DFT results

| Formula | Space group | System | Functional | Result | experimental value |
|---|---|---|---|---|---|
| BeCaSrP2 | #36 | - | DFT-PBEsol | lowest zone-center optical phonon frequency (negative if imaginary) 88.70 cm-1 | - |
| SnMnNa2Br6 | #146 | - | DFT-r2SCAN | lowest zone-center optical phonon frequency (negative if imaginary) 50.73 cm-1 | - |
| post-perovskite magnesium metagermanate | - | biaxially strained by +2% in the (010) plane, cell otherwise fixed | DFT-r2SCAN | lowest zone-center optical phonon frequency (negative if imaginary) 80.39 cm-1; mean clamped-ion dielectric constant 3.740; directionally averaged long-wavelength refractive index 1.934 | unstrained MgGeO3 (phase not stated): refractive index 1.741 (at 589 nm, least principal value) |
| lithium zinc arsenide | #129 | - | N12 | lowest zone-center optical phonon frequency (negative if imaginary) 86.15 cm-1 | - |
| Cu2CdGeSe4 | I-4 | on the lattice of Cu2ZnGeSe4 | SevenNet-l3i5 (machine-learned potential) | lowest zone-center optical phonon frequency (negative if imaginary) 39.55 cm-1 | - |
| Y2CBr2 | #166 | +3.6% [11-20]/[0001] shear strain | rVV10 | lowest zone-center optical phonon frequency (negative if imaginary) 74.14 cm-1 | - |
| stannite copper zinc germanium selenide | #121 | [100] axis strained uniaxially by -3.6% | PET-MAD-S 1.6 (machine-learned potential) | lowest zone-center optical phonon frequency (negative if imaginary) 61.52 cm-1 | - |
| CaIn2O4 | Cmcm | - | DFT-r2SCAN | lowest zone-center optical phonon frequency (negative if imaginary) 54.38 cm-1; average κ_L at 300 K 7.184 W/(m·K); directionally averaged lattice thermal conductivity at 300 K without isotope scattering 7.205 W/(m·K) | - |
| CdZn2Se3 | Imm2 | at 1 GPa | DFT-PBEsol | lowest zone-center optical phonon frequency (negative if imaginary) 47.80 cm-1 | - |
| FeTi2H2 | #139 | - | DFT-HSE06 | lowest zone-center optical phonon frequency (negative if imaginary) 194.9 cm-1 | - |
| ordered Ta5Mo0.5W0.5 | #12 | +0.75% isotropic strain within the (001) plane | DFT-r2SCAN | lowest zone-center optical phonon frequency (negative if imaginary) 64.65 cm-1 | - |
| B20 ruthenium monosilicide | - | [110] axis strained uniaxially by -0.5% | DFT-PBEsol | lowest zone-center optical phonon frequency (negative if imaginary) 163.7 cm-1 | - |
| NbTa4 | I4/mmm | - | DFT-PBEsol | lowest zone-center optical phonon frequency (negative if imaginary) 70.78 cm-1; basal-plane resistivity due to electron-phonon scattering at 300 K 14.70 μΩ-cm; phonon resistivity ρ_ph parallel to c at T = 300 K 17.18 μΩ-cm; dimensionless electron–phonon coupling λ_el-ph 0.983; mean free path l_e of conduction electrons at 300 K 3.187 nm | - |
| MgHg4STe4 | I-4m2 | +1.5% biaxial strain in the (001) plane | N12 | lowest zone-center optical phonon frequency (negative if imaginary) 12.75 cm-1 | - |
| MoP2 | C2/m | +1.5% biaxial strain in the (001) plane | DFT-r2SCAN | lowest zone-center optical phonon frequency (negative if imaginary) 179.5 cm-1 | - |
| lanthanum lutetium oxide | #187 | - | DFT-PBEsol | lowest zone-center optical phonon frequency (negative if imaginary) 82.31 cm-1; mean clamped-ion dielectric constant 3.743; directionally averaged long-wavelength refractive index 1.935; Δn (n_e − n_o) 0.275 | - |